{"formula": "α-cristobalite SiO₂(101) with 4.9 Q³ silanols/nm²", "case": "surface O atom (bonded to H and Si, and to Hf of the adsorbate; level with the adsorbate-free surface's top heavy atom) beside the adsorbed product of the step O-Hf(NEtMe)3* + MeOH → O-Hf(NEtMe)2(OMe)* + HNEtMe (earlier: Hf(NEtMe)4 binds at O-H and loses NEtMe as HNEtMe), surface coverage 0.61 nm⁻²", "xc": "PBEsol ΔSCF on r²SCAN+rVV10 geometries", "remark": "its lab check passed, but had no case like this; the product may have lower forms", "binding energy Eb of the oxygen 1s level with respect to the vacuum level of the surface without adsorbates (calibrated to one measured line) [eV]": 538.76, "binding energy offset of the oxygen 1s photoemission peak from the substrate's own peak [eV]": 0.81}
{"formula": "am-HfO₂ with a surface OH concentration of 6.7 per nm²", "case": "C atom (in C4H10Al; bonded to 2 H, C and Al; one of 2 alike) of the adsorbed product of the step O-H* + AlEt3 → O-AlEt2* + C2H6, surface coverage 0.84 nm⁻²", "xc": "PBEsol ΔSCF on r²SCAN+rVV10 geometries", "remark": "not checked against measurements; one small patch, and a learned potential made the glass; the product may have lower forms", "XPS chemical shift of C 1s with respect to C bound to 2 H, C and Al in gaseous triethylaluminium [eV]": -1.84}
{"formula": "one Cl atom replacing one O atom in a-InGaZnO₄ at a reduced density of 5.53 g/cm³", "case": "O site with original O–In bond lengths of 2.14, 2.18, 2.25 and 2.26 Å, EF at the CBM, referenced to ½Cl₂ and ½O₂", "xc": "HSE06", "remark": "a learned potential made the glass; not checked against measurements; one site in one model; the ion has left its site, so it's more like an interstitial near a neutral vacancy; in a larger cell the conduction band may take its electrons", "formation energy of the defect in the -1 charge state [eV]": 1.66}
{"formula": "reaction Rh(MeCp)* → Rh* + (MeCp)* on Rh(111)", "xc": "rev-vdW-DF2", "remark": "this method missed its lab check; DFT didn't follow the whole path", "activation energy (Ea) relative to the adsorbed reactant state [eV]": 0.97}
{"formula": "gas-phase reaction [IrCl(PF3)2]2 → 2 IrCl(PF3)2", "xc": "a collision-limit estimate on ωB97M(2)//PBE0-D3(BJ)", "remark": "not checked against measurements", "upper bound on log10(k∞/s⁻¹) at 200 °C": -5.7, "upper bound on log10(k∞/s⁻¹) at 300 °C": -1.3, "upper bound on log10(k∞/s⁻¹) at 400 °C": 1.9}
{"formula": "an adlayer of NH on Sc/Si-terminated ScSi(010) (axes c < a < b)", "case": "1.16 nm² cell", "xc": "optB88-vdW//rev-vdW-DF2", "remark": "not checked against measurements; lies above a mixture of thinner and denser layers in rev-vdW-DF2", "mean reaction energy per adsorbate for forming the adlayer from NH₃(g) and H₂(g), at 6.9 nm⁻² [eV]": -0.71, "mean reaction energy per adsorbate for forming the adlayer from NH₃(g) and H₂(g), at 12.0 nm⁻² [eV]": -0.59}
{"formula": "non-crystalline In-Zn oxide of metal composition In:Zn = 5:1", "case": "O atom (bonded to 3 In and 1 Zn; 2.82 Å from the defect) at an O vacancy holding one H (charge +1; as H on metal; the missing O was bonded to 3 In; nearest metals In at 2.1 Å, In at 2.3 Å, In at 2.5 Å, In at 3.1 Å and In at 3.2 Å)", "xc": "r2SCAN", "remark": "such values missed their lab check; a learned potential made the glass; the sign means little, as η is near 1", "¹⁷O quadrupolar coupling constant C_Q [MHz]": -2.33, "asymmetry parameter of the nuclear quadrupole interaction": 0.93}
{"formula": "polar Pca2₁ phase of HfO₂ with 3.12 cat.% Ba and compensating vacancies on 1.56% of O sites", "case": "(001) film, -1% biaxial strain, Hf₃₁BaO₆₃ SQS cell, homogeneous polarization switching with polar and spacer layers interchanged", "xc": "r²SCAN+rVV10", "remark": "not checked against measurements", "activation barrier for ferroelectric switching [meV per formula unit]": 96.2, "energy of the switched state referenced to the as-built state, dopants staying on the same sites [meV per formula unit]": 35.9, "spontaneous polarisation along c, taken as half the switched charge [μC/cm²]": 52.4}